Computed values

LDA predicts that MgAl2Se4 (Ima2) (C2 site ordering) (remark: doubtful: it includes the strain energy of another functional's geometry) has a total energy with respect to the P-42m-ordered phase of 27.27 meV atom⁻¹.